DFT results

formula	symmetry	system	method	remark	result
Fe	Im-3m	diffusion of interstitial Cl, ferromagnetically ordered	PBEsol on rescaled RPBE geometries	not checked against measurements; the small cell strains the interstitial, raising its energy; the small cell strains the saddle, raising its energy	classical energy barrier to three-dimensional migration (no ZPE) 0.03 eV; activation energy for three-dimensional migration including RPBE zero-point energy 0.02 eV
wurtzite GaN	-	(Ca_Ga–Mn_Ga) defect complex, charge -1, spin 2, about Cs symmetry, nucleus: Ga with 4 N at 1.92 to 1.96 Å, 3.21 Å from the atom with the most spin, mean of 2 alike	r2SCAN on HSE06 geometries	-	e²qQ/h for ⁶⁹Ga -4.73 MHz; integrated spin magnetization in the atom's Voronoi volume 0.014 electrons
reaction AlI3* → AlI2* + I* on Al-terminated γ-TiAl(110) precovered with 17.5 Al per nm²	-	surface cell area 1.37 nm²	rev-vdW-DF2	-	length of the breaking Al-I bond in the transition state 2.86 angstrom; transition-state imaginary-mode wavenumber with immobile slab atoms, sign dropped 25 1/cm; net adsorbate charge at the transition state from Bader analysis -1.07 e; zero-point energy contribution to the forward activation barrier -0.01 eV
Ag	Fm-3m	[111] tensile deformation with full transverse and shear relaxation	r2SCAN meta-GGA	-	dilatation at 1% applied strain in tension 0.4 %; dilatation at 2.5% applied strain in tension 1.0 %; dilatation at 5% applied strain in tension 2.4 %; dilatation at 7.5% applied strain in tension 3.8 %
gaseous SeMe(NHtBu)	-	name: (tert-butylamido)(methyl)selenium	r2SCAN-D4//ωB97X-D3(BJ)	not checked against measurements; the ion is at best metastable	adiabatic ionization energy 7.10 eV; adiabatic electron affinity (anion is a weakly bound complex of fragments) 0.12 eV
fluorinated α-Al2O3(0001) with 15.3 F/nm²	-	ligand transfer F* + BI3 → I* + BFI2, which hands I to a top Al atom (originally bonded to 3 O and 3 F), 1.37 nm² surface cell	transition-state theory on rev-vdW-DF2//r2SCAN+rVV10	r2SCAN+rVV10 missed its lab check on barriers; a surface atom is also pulled from its site	log10(rate/s⁻¹) per free site, from the gas at 1 Torr and 150 °C -29.1; log10(rate/s⁻¹) per free site, from the gas at 1 Torr and 250 °C -23.3; log10(rate/s⁻¹) per free site, from the gas at 1 Torr and 350 °C -19.4; log10 of the surface reaction rate constant in s⁻¹ at 150 °C, from the adsorbed state -20.2; log10 of the surface reaction rate constant in s⁻¹ at 250 °C, from the adsorbed state -13.9; log10 of the surface reaction rate constant in s⁻¹ at 350 °C, from the adsorbed state -9.6
single cobalt adatom on the (111) surface of iridium with quarter-monolayer oxygen coverage	-	-	GGA-PBEsol	the same calculation in r2SCAN+rVV10 missed its lab check on metal adatoms; the adatom is metastable, as it's lower once it enters or rearranges the surface; functionals disagree on its spin; the added element's arrangement is assumed	atomic adsorption energy with respect to the isolated atom (negative means binding) -4.638 eV
one Ca atom on free-standing monolayer 1H-MoTe2 with one Mo vacancy	-	-	rev-vdW-DF2 on r2SCAN+rVV10 geometries	not checked against measurements; a trap on the path costs more to leave; leaving the opening costs more	barrier to cross the sheet from its landing position 0.74 eV
bare θ-TaN(0001), ending in Ta	-	Cl atom (in Cl2Hf; bonded to Hf, and to Ta of the surface; one of 2 alike) of reacted HfCl4 (split into Cl2Hf (on Ta) and 2 × Cl (on Ta)), θ = 1.12 nm⁻²	r2SCAN ΔSCF on r2SCAN+rVV10 geometries	its lab check passed, but had no case like this; the surface is metastable, as it has a lower form; other products may be lower	Cl 2p3/2 core-level binding energy relative to EF (calibrated against one experimental peak) 199.07 eV
gas-phase silylation Ir(cod)Cp + SiH4 → Ir(SiH3)(cod) + CpH	-	cod: 1,5-cyclooctadiene	ωB97X-D3(BJ)	-	r(Ir–Si) for the bond formed in the first product 2.38 angstrom; Mayer bond order of the new Ir-Si bond in the first product 0.93; partial atomic charge (Hirshfeld) on Ir in product 1 0.15 e; length of the new hydrogen–carbon bond in the second reaction product 1.11 angstrom; Mayer bond order between the newly bonded H and C atoms in the second product 0.92
CHN(CH)CH2CHN adsorbed on the Co/Si-terminated CoSi2(110) surface	-	-	rev-vdW-DF2	-	nearest-neighbour C_ads–Si_surf distance 1.85 angstrom; nearest-neighbour C_ads–Co_surf distance 2.02 angstrom; nearest-neighbour N_ads–Si_surf distance 1.80 angstrom; nearest-neighbour N_ads–Co_surf distance 2.00 angstrom; maximum C–N bond distance in the adsorbate 1.52 angstrom; adsorbate C–C bond length 1.52 angstrom
dimerized Ge(100) (2×1) fully covered by OH/H pairs, one per dimer, with the OH groups in line along one side of the row	-	F atom (bonded to Ge of the surface; accepting an H bond from O) of reacted XeF2 (split into Xe (with no bond to the surface) and 2 × F (on Ge)), θ = 0.78 nm⁻²	PBEsol ΔSCF on r2SCAN+rVV10 geometries	its lab check passed, but had no case like this; other products may be lower	binding energy Eb of the fluorine 1s level with respect to the vacuum level of the surface without adsorbates (calibrated to one measured line) 688.95 eV
Ga3AlP4	P-43m	Cl_P center, alloy with ordered site occupancies	DD-RSH-CAM	this charge state isn't settled	d_min(Cl–Al), q = +2 2.41 angstrom; off-centre displacement of the Cl atom at charge +2 0.08 angstrom; d_min(Cl–Al), q = +1 2.34 angstrom; off-centre displacement of the Cl atom at charge +1 0.11 angstrom; d_min(Cl–Al), q = 0 2.23 angstrom; off-centre displacement of the Cl atom at charge 0 0.96 angstrom
GaAlSb2	P-4m2	F_Sb center, ordered alloy, at the chemical-potential limit that minimizes the defect formation energy, μ_F = -5.2 eV and μ_Sb = -0.41 eV referenced to the elements	r2SCAN+rVV10 with HSE06 band edges	not checked against measurements	defect formation energy ΔHD,q (q = +2, EF = EV) 2.43 eV; defect formation energy ΔHD,q (q = +1, EF = EV) 2.76 eV; defect formation energy ΔHD,q (q = 0, EF = EV) 2.94 eV; defect formation energy ΔHD,q (q = -2, EF = EV) 4.37 eV
otherwise Cl-covered Si(001)-2×1	-	reaction I* + H* → HI(g) (recombinative desorption) at the two atoms of one dimer (Ge-I and Ge-H), 2.36 nm² cell	transition-state theory on r2SCAN+rVV10	this method missed its lab check on barriers; the products lie above the transition state	log10 of the first-order rate constant for barrier crossing in 1/s at 400 °C 0.8; log10 of the first-order rate constant for barrier crossing in 1/s at 600 °C 3.7; log10 of the first-order rate constant for barrier crossing in 1/s at 800 °C 5.5; log10 of the first-order rate constant for barrier crossing in 1/s at 1000 °C 6.8
silicon-rich hydrogenated amorphous silicon nitride (SiN:H) with 13% H (modelled as Si52N56H16)	-	reaction Si-N + HCl → Si-Cl + H-N of one molecule with one Si-N bond, at one 1.75 Å bond picked as typical, with the attacked Si bonded to 1 H and 3 N, and the leaving N to 3 Si at angles of 108° and 133° to the bond	PBE0-D3(BJ) on r2SCAN+rVV10 geometries	not checked against measurements; the glass is a bond-switching model	energy of the unreacted molecule adjacent to the bond vs. the isolated molecule and guest-free glass 0.99 eV